First-principles data

formula & case & theory & distance from the Na atom to its nearest neighbour, Se (charge -1) [Å] & displacement of the Na atom from the lattice site (charge -1) [Å] \\
\hline
α-GeSe & Na$_{\mathrm{Ge}}$ & r2SCAN+rVV10 & 2.85 & 0.46 \\